- gaseous Ge(iPr)Cl3: PBE0-D3(BJ) dipole moment 3.28 D, energy of the highest occupied molecular orbital -8.65 eV, theoretical HOMO/LUMO gap, ΔEH-L 7.34 eV, zero-point vibrational energy (ZPVE) 257.9 kJ mol⁻¹, S°(298 K) 427 J/(mol K), wavenumber of the strongest IR-active mode in the harmonic approximation 431 cm^-1
- gaseous NOI, name: iodooxonitrogen: ωB97M-V without VV10//ωB97X-D3(BJ) dipole moment 1.69 D